{"formula": "MgPdAu6", "sg": "Fmmm", "case": "(110) surface, 11.7 Å film", "xc": "HSE06 hybrid DFT", "electronic density of states near the Fermi level (within about 0.2 eV) [states/eV per atom]": 0.266}